Compound, Symmetry, measured, Method, Density of electronic states g(E) within roughly 0.4 eV on either side of the Fermi level [states/eV per atom], Maximum spin magnetic moment on a single atom [μ_B], MAE (positive for easy axis) [meV per atom], E_MCA/V (easy axis positive) [MJ/m³], M_orb for the most magnetic atomic species [μ_B]
FePt3, P4/mmm, "FePt3 (Pm-3m): ordered moment = 3.3 μB (for Fe); FePt3 (chemically disordered, Fm-3m): magnetic anisotropy constant = 0.006 MJ/m³ (film, uniaxial Ku, disordered by ion irradiation)", rVV10, 1.027, 3.296, 0.146, 1.533, 0.035